DFT results

formula & symmetry & case & method & remark & result \\
\hline
YFeAl2 & Cmcm, no. 63 & - & r2SCAN & - & volume per atom 18.4 Å³/atom \\
LiCa3SbO6 & R-3c, no. 167 & (21-31) face & r2SCAN & perhaps lowered by a distortion & surface formation energy 1.32 J m-2 \\
Sr2Si5N8 & Pnma & - & r2SCAN & - & formation energy from the elements -1.39 eV atom⁻¹ \\
HfReN3 & Cmcm, no. 63 & - & r2SCAN & - & shear modulus G 147 GPa; modulus of elasticity in tension 382 GPa \\
Sr8O7 & Fm-3m, no. 225 & - & r2SCAN+rVV10 & - & shear modulus G 52 GPa; modulus of elasticity in tension 129 GPa \\
Cu2B3N3I2 & P321 & - & r2SCAN & - & total magnetic moment per atom 0.00 μB per atom \\
KCuSnTe2 & Pnma & (101) surface & r2SCAN & - & surface formation energy 0.14 J m-2 \\
Li2Ga2C3 & P-3m1, no. 164 & - & r2SCAN+rVV10 & - & calculated band gap 0.00 eV \\
PbMoSbO4 & P42/m, no. 84 & - & r2SCAN+U+rVV10 & - & total magnetic moment per atom 0.00 μB per atom \\
Zr(TeO3)2 & P21/c, no. 14 & - & r2SCAN & - & bulk modulus B0 33 GPa \\
AuHf2(PO4)3 & R-3c & (01-12) surface & r2SCAN & - & ionization potential 7.13 eV \\
Sr4Ru2O9 & P321, no. 150 & - & r2SCAN & - & bulk modulus B0 95 GPa \\